Compound; Symmetry; Case; Functional; Remark; Result
polar orthorhombic (Pca21) Hf0.25Zr0.75O2 with Si on 3.12% of the cation sites; -; stress-free, one quasi-random Zr24Hf7SiO64 cell; r2SCAN+rVV10; -; "mass density ρ 6.934 g/cm3; effective polar vibrational mode frequency 295 cm-1"
solid Zr(C15H27N2)(C7H7) (C15H27N2 has SMILES CC(C)(C)c1nc(C(C)(C)C)c(C(C)(C)C)[n-]1, C7H7 has SMILES C1=CC=C[CH-]C=C1); -; P21/c molecular crystal with 4 formula units in the primitive unit cell; rev-vdW-DF2; -; "ρ_calc 1.331 g/cm3; unit-cell length along the unique axis 25.258 Å"
Ni3Al; Pm-3m; random distribution of interstitial oxygen, concentration of 12.0 per 100 lattice sites, magnetic moments initialized parallel; PBEsol; -; "ρ_calc 7.36 g/cm3; volumetric strain with respect to the ideal crystal with an equal number of sites (error bar of at least 0.5 percentage points) 9.2 %"
W; Im-3m; Cu randomly substituted for W, defect-to-lattice-site ratio 12.0:100; PBEsol; -; "ρ_calc 18.6 g/cm3; volumetric strain with respect to the ideal crystal with an equal number of sites (error bar of at least 0.5 percentage points) -2.4 %"
Cu2Al3; P-3m1; random distribution of copper vacancies, c = 6.0/100 per lattice site, or 15% relative to Cu sites only; PBEsol; -; "ρ_calc 4.43 g/cm3; volumetric strain with respect to the ideal crystal with an equal number of sites (error bar of at least 0.5 percentage points) -2.5 %"
TiSi2; Fddd; Ta randomly substituted for Ti, c = 11.9/100 per lattice site, or 36% relative to Ti sites only; PBEsol; -; "ρ_calc 6.00 g/cm3; volumetric strain with respect to the ideal crystal with an equal number of sites (error bar of at least 0.5 percentage points) 1.5 %"
polar orthorhombic (Pca21) Hf0.5Zr0.5O2 with La on 3.12% of the cation sites and H on 1.56% of the anion sites; -; zero pressure, one Zr16Hf15LaO63H SQS; r2SCAN+rVV10; -; "mass density ρ 8.111 g/cm3; effective polar vibrational mode frequency 309 cm-1"
polar orthorhombic (Pca21) ZrO2 with Sc on 6.25% of the cation sites and H on 3.12% of the anion sites; -; zero pressure, one Zr30Sc2O62H2 SQS; r2SCAN+rVV10; -; "mass density ρ 5.864 g/cm3; effective polar vibrational mode frequency 316 cm-1"
tin-doped tetragonal-phase ZrO2 (P42/nmc), doping level 6.25% of cation sites; -; epitaxial constraint: polar phase (111), biaxial strain 0%, orientation of lowest energy for this phase, 1 SQS, Zr30Sn2O64; r2SCAN+rVV10; -; "mass density ρ 6.149 g/cm3; effective polar vibrational mode frequency 198 cm-1"
Al+P co-substituted Hf0.5Zr0.5O2 with the tetragonal P42/nmc structure (cation-site fractions: 6.25% Al, 6.25% P); -; zero pressure, one Hf14Zr14Al2P2O64 SQS; r2SCAN+rVV10; the tetragonal cell is distorted, and is tetragonal only on average; "mass density ρ 7.709 g/cm3; effective polar vibrational mode frequency 267 cm-1"
solid Mg2(hmds)2(C4H9)2 (C4H9 has SMILES [CH2-]CCC); -; C2/c molecular crystal with 2 formula units in the primitive unit cell; rev-vdW-DF2; -; "ρ_calc 1.066 g/cm3; unit-cell length along the unique axis 10.993 Å"